Computed values

Crystal, Symmetry, System, Functional, Remark, Result
(101̄0)-oriented Zr₂Ni₄InGa surface, P3̄m1, film thickness 10.8 Å, DFT (r2SCAN), -, mean distance to the nearest neighbour 2.464 Å; distance between the film's outermost nuclei 9.517 Å; shortest distance between two atoms 2.309 Å
HfSbTe₄, C2/m, -, rVV10, without LO-TO splitting, highest zone-center phonon 159 cm-1
(100)-oriented Zn₂CdTe₃ surface, Cmc2₁, film thickness 6.6 Å, CHGNet 0.3.0 (machine-learned potential), -, surface energy 0.06 J/m2
Li₂BaSiSTeSe₂, Cm, -, PET-OMat-S (machine-learned potential), -, shear modulus (Hill average) 14.82 GPa; Young's modulus (Hill average) 38.33 GPa; highest zone-centre vibration of the computed cell 479.1 cm⁻¹; energy of mixing from Li2BaSiSSe3 and Li2BaSiSTe3 in the Cm structure 4.971 meV/atom; Poisson's ratio (Hill average) 0.293; longitudinal speed of sound in a polycrystal 3.620 km/s
alpha-GeTe, -, "Na_Ge center, substituted fraction x = 1/16", DFT (r2SCAN), -, lattice constant a 4.187 Å; mean distance from the doped site to its 6 nearest neighbours 3.119 Å; change in volume per atom -0.252 %
Fe4Pt3Pd2, C2/m, "(001) surface, 7.7 Å film", hybrid DFT (HSE06), -, magnetic moment 1.75 μB/atom
(101)-oriented Hf₄MoGe₃ surface, I4/mcm, film thickness 9.3 Å, PET-OMAD-S (machine-learned potential), -, surface energy 1.91 J/m2
wurtzite BP, P6₃mc, "Pᵢ[0] center, 36-atom supercell, B-rich conditions", DFT-PBEsol, -, formation energy 7.98 eV